r2SCAN run on Ti3C2P (0001) (P6_3/mmc) finished: E_surf = 1.89 J m-2
HSE06 run on Cd3Te2S (Cmc21) finished: calculated E_g^dir = 1.75 eV
r2SCAN run on LiScO2 (lithium scandate) (R-3m) finished: magnetization M = 0.00 μ_B/atom
r2SCAN run on Li2Cu3Ge (R-3m) finished: calculated energy gap = 0.00 eV